PBE0@PBE run on GaAl5P6 in Cm finished: theoretical band gap = 2.9 eV
LDA run on ordered Cd0.5Zn0.5O in #160 (remark: doubtful: so small a gap may close between the k-points) finished: theoretical band gap = 0.0 eV
optB88-vdW run on Sn2SbAsTe5 in #156 finished: theoretical band gap = 0.2 eV
mBJ run on InScSi2O7 in #15 finished: theoretical band gap = 5.8 eV
HSE06@PBE run on wurtzite ZnSe in #186, uniaxially strained by +1.6% along [0001], zero transverse strain finished: theoretical band gap = 2.0 eV [lab value: unstrained ZnSe (hexagonal, P63mc): band gap = 2.79 eV]
PBE run on FeRuBi2O6 in #146, biaxially strained by +1.2% in the (0001) plane (remark: not the ground state) finished: theoretical band gap = 0.0 eV
GW (G0W0 from PBE) run on anatase HfO2 finished: theoretical band gap = 6.3 eV [lab value: HfO2 (phase not stated): band gap = 6.0 eV]
r2SCAN run on LiSbTe2 in #164, uniaxially strained by -3% along [0001], zero transverse strain finished: theoretical band gap = 0.8 eV